formula & system & theory & vacuum-referenced highest occupied level of the reacted slab once any volatile product has desorbed [eV] & vacuum-referenced LUMO level of the slab after the step and desorption of any gaseous product [eV] & change in outward dipole moment per cell from the pre-reaction to the post-reaction surface (any gaseous product removed) [e Å] \\
\hline
hydroxylated α-cristobalite SiO2(101) (single silanols, 4.9 OH/nm²) & reaction O-H* + GaCl3 → O-GaCl2* + HCl (first ligand exchange), A_cell = 1.63 nm² & r2SCAN+rVV10 & -8.41 & -2.22 & -0.26 \\